Calculated properties

Crystal & System & Method & Remark & Lower bound on log10(r_uptake on W(110) / r_uptake on Si3N4) at 150 °C & Upper limit of the common logarithm of the uptake rate on W(110) divided by that on Si3N4, 150 °C \\
\hline
bare W(110) versus amorphous Si3N4 with surface densities of 4.3 nm⁻² NH2 and 4.3 nm⁻² NH & initial uptake of (cyclopentadienyl)trimethoxohafnium after the inhibitor acetylacetone (enol) (100 Pa; a layer with a one-molecule gap in each cell wherever it stays), P_prec = 10 Pa & transition-state theory on optB88-vdW//r2SCAN+rVV10 (no better than guessing on published processes) & r2SCAN+rVV10 missed its lab check on sticking probabilities; first steps on ideal surfaces, not a film's selectivity; one patch of a glass that a learned potential made; the limits are for a further step that takes 1 s or no time; the slab has a lower form; this approach missed its lab check on selectivity; uptake on W(110) is rough & 18.2 & 19.3 \\